Simulation summary

DFT-r2SCAN predicts that Ag substituting for Ge (AgGe) in zincblende GeSi [F-43m] (ordered model, charge -1) (remark: rough, as its electronic state depends on the k-points; sensitive to a small gap between the defect's levels) has an on-site force constant of Ag (softest direction) of 6.2 eV/Å², an on-site force constant of Ag (intermediate direction) of 10.2 eV/Å² and an on-site force constant of Ag (stiffest direction) of 10.4 eV/Å².